Crystal; Space group; System; Functional; Remark; Result
GeHfCSn; R3m; P = 1 GPa; rSCAN; -; "density of states within about 0.2 eV of the Fermi energy 0.358 states/eV per atom; mean Fermi speed 7.700 10⁵ m/s"
Y3BiO4Se2; Amm2; (010) biaxial strain, ε = -0.5%; PBE0@PBE; -; calculated smallest direct gap 3.772 eV
Hf3ZrO8; Amm2; -2.4% uniaxial strain along [010], other dimensions held; DFT (PBEsol); doubtful: the result may have an error that comes from the set-up or the analysis; electron effective mass m* 0.96 m₀
Li2AsBiO6; R3; -; MACE-MPA-0 (machine-learned potential); without LO-TO splitting; maximum zone-center phonon frequency (no LO-TO splitting) 594 cm⁻¹